DFT results

crystal, case, theory, remark, result
otherwise clean Si(001)-2×1, "reaction SiHCl* → SiCl* + H* (decomposition of an adsorbed fragment; the group's H moves to a surface Si atom that is bonded to its site) bridging neighbouring atoms of two dimers in one row (Si and Si), 2.36 nm² cell", r2SCAN+rVV10, "this method missed its lab check on barriers; a spin crossing wasn't calculated; a state with two lone dangling bonds may have a lower, spin-polarized form", activation energy E_a 0.88 eV
α-cristobalite SiO2(101) surface with a coverage of 4.9 F/nm², "etch step (*O)3SiF + Cl(g) → (*O)2SiClF + *O• (Cl• breaking the Si-O back bond, from the Si side), 1.63 nm² cell", r2SCAN+rVV10, this method missed its lab check on barriers; a lower path may exist; semilocal DFT tends to lower or remove radicals' barriers, "reaction barrier measured from the adsorbed initial state 1.38 eV; reverse barrier 0.23 eV; E_a,overall (largest value of later-state energy minus earlier-state energy) 1.38 eV"
hydroxylated β-Ga2O3(010) with a terminal-OH coverage of 5.8 per nm² and a bridging-OH coverage of 5.8 per nm², "reaction O-H* + SnBr4 → O-SnBr3* + HBr (first ligand exchange), 1.37 nm² cell", r2SCAN+rVV10, this method missed its lab check on barriers; a higher saddle may lie on the way; a lower path may exist, "activation energy with respect to the adsorbed reactant 1.51 eV; apparent barrier referenced to separated reactants -0.20 eV; reverse reaction barrier measured from an intermediate 1.44 eV; maximum uphill energy along the full pathway through desorption, from any state to any later one 1.68 eV"
"hydroxylated monoclinic-phase HfO2 (-111), OH site density 2.3 per nm² terminal plus 2.3 per nm² bridging", "reaction O-H* + Hf(MeCp)2Me(OMe) → O-Hf(MeCp)Me(OMe)* + MeCpH (first ligand exchange), 1.31 nm² cell", rev-vdW-DF2//r2SCAN+rVV10, r2SCAN+rVV10 missed its lab check on barriers; a higher saddle may lie on the way; crowded by its periodic images, "activation energy with respect to the adsorbed reactant 1.12 eV; apparent barrier referenced to separated reactants 0.04 eV; reverse barrier height with respect to the products in their adsorbed state 1.89 eV; maximum uphill energy along the full pathway through desorption, from any state to any later one 1.12 eV"